Simulation summary

Compound & Symmetry & Case & Functional & E$_{form}$ [eV atom⁻¹] & observed \\
\hline
Ba3ZnAl4 & Pmmn & - & r²SCAN & -0.28 & - \\
Ba8CdZn15O24 & Fmm2 & - & r2SCANh & -2.03 & - \\
Mg2Ag6Ga & P-62m & - & r2SCAN+rVV10 & -0.07 & - \\
BiInS & Pnma & - & r2SCAN+rVV10 & -0.48 & - \\
CuFSeSr & P4/nmm & - & r²SCAN & -2.26 & - \\
Al$_{4}$Li$_{3}$Ni$_{2}$ & P$\bar{3}$m1 & - & r²SCAN & -0.41 & - \\
NaCl-type zirconium monoarsenide & - & ISPIN = 1 & r²SCAN & -1.27 & - \\
KAu2Cd3 & C2/m & - & r²SCAN & -0.23 & - \\
Li2CdSiO4 & Pnma & - & r²SCAN & -2.39 & - \\
Ag$_{2}$Cr$_{2}$O$_{7}$ (disilver dichromate) & P$\bar{1}$ & - & r²SCAN & -1.38 & formation enthalpy = -1218 kJ/mol (298 K) \\
CCaMn & P4$_{2}$/nnm & - & r2SCAN+rVV10 & 0.04 & - \\
Ba$_{11}$O$_{16}$PdSr$_{4}$ & I4/mmm & - & r2SCAN0 & -2.59 & - \\
BiO$_{6}$ScTe & P$\bar{3}$1c & - & r2SCAN+rVV10 & -2.04 & - \\
Hf32C16N & R-3m & no spin & r²SCAN & -0.81 & - \\
Cd3V2O8 & Pmc21 & - & r²SCAN & -2.02 & - \\
Ga$_{2}$Ge$_{2}$O$_{7}$ & P2$_{1}$/c & - & r2SCAN+rVV10 & -1.91 & - \\